At the r2SCAN level, SrLa2Rh (#160) shows an average net Bader charge per La atom of 0.86 e and an average net Bader charge per Rh atom of -1.90 e.
At the r²SCAN+rVV10 level, NiPd3Te8 (C2/m) shows an average net Bader charge per Ni atom of 0.10 e, an average net Bader charge per Pd atom of -0.17 e and an average net Bader charge per Te atom of 0.05 e.
At the r2SCAN level, La2Ir4SnSb3 (#115) shows an average net Bader charge per La atom of 1.62 e, an average net Bader charge per Ir atom of -1.18 e, an average net Bader charge per Sn atom of 0.59 e and an average net Bader charge per Sb atom of 0.30 e.
At the r2SCAN level, Zr5SiBi3 (P63/mcm) shows an average net Bader charge per Zr atom of 1.12 e, an average net Bader charge per Si atom of -1.46 e and an average net Bader charge per Bi atom of -1.39 e.
At the r2SCAN level, Y2Pd5Au (#139) shows an average net Bader charge per Y atom of 1.75 e, an average net Bader charge per Pd atom of -0.56 e and an average net Bader charge per Au atom of -0.72 e.
At the r2SCAN level, Zn5Al4 (#139) shows an average net Bader charge per Zn atom of -0.33 e and an average net Bader charge per Al atom of 0.41 e.
At the r2SCAN level, Y2Pd9In (#123) shows an average net Bader charge per Y atom of 1.73 e, an average net Bader charge per Pd atom of -0.48 e and an average net Bader charge per In atom of 0.83 e.
At the r²SCAN+rVV10 level, C5H6Br2S5 (#2) shows an average net Bader charge per C atom of -0.32 e, an average net Bader charge per H atom of 0.08 e, an average net Bader charge per S atom of 0.36 e and an average net Bader charge per Br atom of -0.34 e.